Calculated properties

* β-NaAlO2: DFT-r2SCAN formation enthalpy -2.81 eV atom⁻¹; vs expt.: formation enthalpy -1135.1 kJ/mol (298 K)